DFT results

Cu₂SiSe₂S in Cmc2₁, No. 36 by PET-OMAD-S (machine-learned potential) -> shear modulus (Hill average) 31.16 GPa, Young's modulus (Hill average) 82.39 GPa, highest zone-centre vibration of the computed cell 435.0 cm⁻¹, energy of mixing from Cu2SiS3 and Cu2SiSe3 in the Cmc21 structure 9.614 meV/atom, Poisson's ratio (Hill average) 0.322, longitudinal speed of sound in a polycrystal 4.863 km/s
NiCo₂Fe₂ in R3m, No. 160 by MACE-MPA-0 (machine-learned potential) -> shear modulus (Hill average) 40.41 GPa, Young's modulus (Hill average) 111.4 GPa, elastic constant C11 257.0 GPa, elastic constant C12 110.1 GPa, elastic constant C13 89.08 GPa, elastic constant C33 290.9 GPa
NiFr₂H₃F in Fmm2, No. 42 by PET-MAD-S 1.6 (machine-learned potential) -> shear modulus (Hill average) 3.62 GPa, Young's modulus (Hill average) 10.02 GPa, highest zone-centre vibration of the computed cell 2013 cm⁻¹, energy of mixing from Fr2NiH4 and Fr2NiF4 in the I4/mmm structure -24.83 meV/atom, Poisson's ratio (Hill average) 0.385, longitudinal speed of sound in a polycrystal 1.976 km/s
In₂Fe₆B in P6̄2m, No. 189 by DFT (PBEsol) -> shear modulus (Hill average) 38.93 GPa, Young's modulus (Hill average) 106.5 GPa, elastic constant C11 174.2 GPa, elastic constant C12 143.0 GPa, elastic constant C13 94.35 GPa, elastic constant C33 203.0 GPa
PbHfSr₂O₆ in P2₁/c, No. 14 by DFT (PBEsol) -> shear modulus (Hill average) 71.45 GPa, Young's modulus (Hill average) 183.7 GPa, Poisson's ratio (Hill average) 0.286, longitudinal speed of sound in a polycrystal 5.529 km/s, transverse speed of sound in a polycrystal 3.029 km/s
Mo₅W₄Nb in P4/mmm, No. 123 by PET-MAD-S 1.6 (machine-learned potential) -> shear modulus (Hill average) 94.22 GPa, Young's modulus (Hill average) 245.1 GPa, elastic constant C11 347.1 GPa, elastic constant C12 136.0 GPa, elastic constant C13 133.9 GPa, elastic constant C33 340.5 GPa
SrMg5In6 in Cmmm by PET-OMat-S (machine-learned potential) (remark: doubtful: it relaxed to a cell whose proportions differ from the given one's by over 8%) -> shear modulus (Hill average) 12.12 GPa, Young's modulus (Hill average) 32.51 GPa, Poisson's ratio (Hill average) 0.342, longitudinal speed of sound in a polycrystal 3.205 km/s, transverse speed of sound in a polycrystal 1.572 km/s, elastic Debye temperature 178.9 K
NbRb₂I₆ in Fm3̄m, No. 225 by PET-OMAD-S (machine-learned potential) -> shear modulus (Hill average) 6.71 GPa, Young's modulus (Hill average) 17.22 GPa, elastic constant C11 18.54 GPa, elastic constant C12 10.62 GPa, elastic constant C44 9.55 GPa, highest zone-centre vibration of the computed cell 184.0 cm⁻¹
PtNb₄ in Fmmm, No. 69 by SevenNet-l3i5 (machine-learned potential) -> shear modulus (Hill average) 24.22 GPa, Young's modulus (Hill average) 69.65 GPa, Poisson's ratio (Hill average) 0.438, longitudinal speed of sound in a polycrystal 4.546 km/s, transverse speed of sound in a polycrystal 1.512 km/s, elastic Debye temperature 196.3 K
FeNb2O6 in C2/m by MACE-MPA-0 (machine-learned potential) -> shear modulus (Hill average) 41.39 GPa, Young's modulus (Hill average) 108.8 GPa, Poisson's ratio (Hill average) 0.314, longitudinal speed of sound in a polycrystal 5.679 km/s, transverse speed of sound in a polycrystal 2.957 km/s, elastic Debye temperature 417.2 K
V₂ZrCaO₈ in I4̄m2, No. 119 by DFT (PBEsol) -> shear modulus (Hill average) 53.97 GPa, Young's modulus (Hill average) 143.9 GPa, elastic constant C11 254.7 GPa, elastic constant C12 55.28 GPa, elastic constant C13 89.64 GPa, elastic constant C33 341.8 GPa
Ag₃Pt in P6̄m2, No. 187 by EAM (force field) -> shear modulus (Hill average) 42.84 GPa, Young's modulus (Hill average) 116.2 GPa, elastic constant C11 222.0 GPa, elastic constant C12 124.8 GPa, elastic constant C13 80.60 GPa, elastic constant C33 205.6 GPa
Bi₃CuO₆ in P2/m, No. 10 by MACE-MPA-0+D3(BJ) (machine-learned potential) -> shear modulus (Hill average) 31.13 GPa, Young's modulus (Hill average) 84.45 GPa, Poisson's ratio (Hill average) 0.356, longitudinal speed of sound in a polycrystal 3.961 km/s, transverse speed of sound in a polycrystal 1.872 km/s, elastic Debye temperature 256.0 K
Ge₃SiC in Cm, No. 8 by MACE-MPA-0 (machine-learned potential) -> shear modulus (Hill average) 37.06 GPa, Young's modulus (Hill average) 99.45 GPa, Poisson's ratio (Hill average) 0.342, Vickers hardness (empirical estimate) 5.597 GPa, longitudinal speed of sound in a polycrystal 5.588 km/s, transverse speed of sound in a polycrystal 2.741 km/s
Ru₃Co₃Ge₂Si in P6̄2m, No. 189 by PET-OMat-S (machine-learned potential) -> shear modulus (Hill average) 42.63 GPa, Young's modulus (Hill average) 119.2 GPa, elastic constant C11 258.1 GPa, elastic constant C12 208.8 GPa, elastic constant C13 162.2 GPa, elastic constant C33 208.2 GPa
CaY2O4 in Fd-3m by SevenNet-0 (machine-learned potential) -> shear modulus (Hill average) 42.72 GPa, Young's modulus (Hill average) 113.3 GPa, elastic constant C11 150.4 GPa, elastic constant C12 87.96 GPa, elastic constant C44 52.69 GPa, Poisson's ratio (Hill average) 0.326
La2Ta4SiGe3C2 in I4mm by PET-MAD-S 1.6 (machine-learned potential) -> shear modulus (Hill average) 83.98 GPa, Young's modulus (Hill average) 209.2 GPa, highest zone-centre vibration of the computed cell 731.9 cm⁻¹, energy of mixing from LaTa2Si2C and LaTa2Ge2C in the P4/mmm structure -1.559 meV/atom, Poisson's ratio (Hill average) 0.245, longitudinal speed of sound in a polycrystal 5.017 km/s
Nb₂TaTiN₄ in P4mm, No. 99 by PET-OMat-S (machine-learned potential) -> shear modulus (Hill average) 121.0 GPa, Young's modulus (Hill average) 319.0 GPa, elastic constant C11 479.4 GPa, elastic constant C12 284.5 GPa, elastic constant C13 159.9 GPa, elastic constant C33 478.2 GPa
Cu₃Ni₄Ti in I4/mmm, No. 139 by EAM (force field) -> shear modulus (Hill average) 59.59 GPa, Young's modulus (Hill average) 155.7 GPa, elastic constant C11 175.4 GPa, elastic constant C12 108.9 GPa, elastic constant C13 114.3 GPa, elastic constant C33 178.2 GPa
Cr₃CN in Cmcm, No. 63 by PET-OMat-S (machine-learned potential) -> shear modulus (Hill average) 130.3 GPa, Young's modulus (Hill average) 341.6 GPa, Poisson's ratio (Hill average) 0.310, longitudinal speed of sound in a polycrystal 8.308 km/s, transverse speed of sound in a polycrystal 4.358 km/s, elastic Debye temperature 702.7 K
Zn₄Co₄ZrHf₃ in Cm, No. 8 by PET-OMat-S (machine-learned potential) -> shear modulus (Hill average) 61.14 GPa, Young's modulus (Hill average) 160.3 GPa, highest zone-centre vibration of the computed cell 252.3 cm⁻¹, energy of mixing from ZrCoZn and HfCoZn in the Cmcm structure 0.789 meV/atom, Poisson's ratio (Hill average) 0.311, longitudinal speed of sound in a polycrystal 4.665 km/s
SbScO₃ in R3m, No. 160 by SevenNet-l3i5+D3(BJ) (machine-learned potential) -> shear modulus (Hill average) 33.09 GPa, Young's modulus (Hill average) 87.80 GPa, elastic constant C11 168.5 GPa, elastic constant C12 90.37 GPa, elastic constant C13 42.86 GPa, elastic constant C33 108.5 GPa
SrEuCa12 in R-3 by MACE-MPA-0 (machine-learned potential) -> shear modulus (Hill average) 7.66 GPa, Young's modulus (Hill average) 19.92 GPa, elastic constant C11 36.03 GPa, elastic constant C12 9.78 GPa, elastic constant C13 4.12 GPa, elastic constant C33 41.38 GPa
Cs2TaBr4I2 in I4/mmm by DFT (PBEsol) -> shear modulus (Hill average) 6.56 GPa, Young's modulus (Hill average) 16.57 GPa, elastic constant C11 21.64 GPa, elastic constant C12 5.27 GPa, elastic constant C13 8.52 GPa, elastic constant C33 16.67 GPa